According to RPBE on r²SCAN+rVV10 geometries, (001)-oriented polar orthorhombic Hf0.5Zr0.5O2 (space group Pca2_1) between short-circuited (110)-oriented tungsten electrodes (8 cation planes thick, ordered alloy, bcc W strained to fit the film, single domain, polarization counted from cubic fluorite, with Ga in place of all the outermost cations and 1/2 O removed for each outermost cation at its top interface) (remark: not checked against measurements; an interface reacted) has a ΦBn(P↑) − ΦBn(P↓), averaged over both interfaces of -0.69 eV and an energy difference between polarization states (up minus down) of -1.05 J/m2.